- Sr$_{3}$GeTe$_{4}$ in #31: r2SCAN+rVV10 constant-volume specific heat (Cv, 298 K) 0.231 J/g·K
- calcium tin fluoride CaSnF$_{6}$ in #148: r2SCAN meta-GGA constant-volume specific heat (Cv, 298 K) 0.615 J/g·K
- strontium calcium magnesium phosphide SrCaMgP$_{2}$ in #36: r2SCAN+rVV10 constant-volume specific heat (Cv, 298 K) 0.533 J/g·K
- Ba4TiP4 in P-43n: r2SCAN+rVV10 constant-volume specific heat (Cv, 298 K) 0.293 J/g·K
- CuBe2GaS4 in I-42m: r2SCAN meta-GGA constant-volume specific heat (Cv, 298 K) 0.585 J/g·K
- calcium iron oxide CaFe$_{2}$O$_{4}$ in #63: r2SCAN+U constant-volume specific heat (Cv, 298 K) 0.641 J/g·K
- PbB$_{2}$O$_{3}$F$_{2}$ in #157: r2SCAN meta-GGA constant-volume specific heat (Cv, 298 K) 0.386 J/g·K
- sodium molybdenum oxide Na$_{2}$Mo$_{2}$O$_{7}$ in #64: r2SCAN meta-GGA constant-volume specific heat (Cv, 298 K) 0.597 J/g·K
- clinopyroxene ZnSiO$_{3}$ in #15: r2SCAN meta-GGA constant-volume specific heat (Cv, 298 K) 0.593 J/g·K
- ReO$_{2}$F$_{3}$ in #14: r2SCAN+rVV10 constant-volume specific heat (Cv, 298 K) 0.408 J/g·K
- samarium scandium oxide SmScO$_{3}$ in #62: r2SCAN meta-GGA constant-volume specific heat (Cv, 298 K) 0.408 J/g·K
- Ag2ScInSe4 in I-4: r2SCAN+rVV10 constant-volume specific heat (Cv, 298 K) 0.276 J/g·K